Simulation summary

formula  symmetry  system  method  remark  result
Hg3Zn5S5Se3  P3m1  neutral Se interstitial, 48-atom cell, from the pure elements  HSE06  doubtful: it includes the strain energy of another functional's geometry  E$_{f}$ 1.54 eV
Sc$_{2}$NiPtCu$_{2}$Sn$_{2}$  P$\bar{4}$m2  -  PBEsol  doubtful  power reflection coefficient at 589 nm 53.94 %; real part of the complex refractive index at 589 nm 2.786
La$_{2}$Fe$_{2}$GeSi  P4mm  substitutional aluminum impurity at the silicon site, 1 in 4  PBEsol  -  electronic DOS in a window of about ±0.4 eV centered on the Fermi energy 0.964 states/eV per atom
AgP$_{3}$O$_{8}$  C2/m  (110) facet, 4.1 Å film  MACE-MPA-0 (machine-learned potential)  -  surface energy γ 0.24 J/m²
TaW3S3Se5  Pm  neutral Se-on-S antisite (site 1 of 3), 24-atom cell, from the pure elements  rVV10  -  E$_{f}$ 0.66 eV
Sr$_{3}$Pd$_{4}$Sn$_{7}$  P$\bar{1}$  neutral missing tin atom (5-fold site), 28-atom cell  r²SCAN+SOC  -  electronic DOS in a window of about ±0.4 eV centered on the Fermi energy 0.424 states/eV per atom
Sc3CAs  Cmcm  neutral C vacancy, 30-atom cell  r2SCAN  -  average outward movement of the atoms coordinating the defect site 0.100 Å; max. displacement of host atoms 0.168 Å
KGeVCl$_{6}$  P312  -  HSE06  -  theoretical E$_{gap}$ 2.16 eV
Cs$_{3}$RbNa$_{2}$As$_{2}$  P3m1  (11$\bar{2}$0) facet, 10.8 Å film  MS-B86bl  -  theoretical E$_{gap}$ 0.40 eV
MgInBi  F-43m  neutral Mg interstitial, 24-atom cell  PBEsol0  doubtful  total spin magnetic moment of the cell 0.248 μ_B; maximum local spin moment 0.010 μ_B
Co2NiAl3  P4/mmm  (101) surface, 10.7 Å film  LDA  -  electronic DOS in a window of about ±0.2 eV centered on the Fermi energy 0.767 states/eV per atom
Y5Au2Sb  I4/mcm  In substituting for Au, 1 in 8  BEEF-vdW  -  electronic DOS in a window of about ±0.4 eV centered on the Fermi energy 0.928 states/eV per atom
BaCuGa$_{3}$  I4mm  -  HSE06  doubtful: it includes the strain energy of another functional's geometry  heat of formation -0.37 eV atom⁻¹
PuO$_{2}$ (plutonia)  Fm$\bar{3}$m  substitutional phosphorus impurity at the oxygen site, 12.5% P  PBEsol+U  doubtful: the cells may be in different spin or electronic states, so their differences needn't come from the stated change  electronic DOS in a window of about ±0.4 eV centered on the Fermi energy 0.704 states/eV per atom; spin polarization P close to the Fermi level 56.88 %; total spin magnetic moment of the cell 18 μ_B; maximum local spin moment 4.007 μ_B
Sc4AsSe4  I4/m  -  PET-OMat-S (machine-learned potential)  -  average volume per atom 22.6 Å3/atom
CsRbLa$_{2}$O$_{4}$  P$\bar{6}$m2  substitutional barium impurity at the lanthanum site, 1 in 8  SevenNet-0 (machine-learned potential)  -  substitution energy E$_{sub}$ 3.55 eV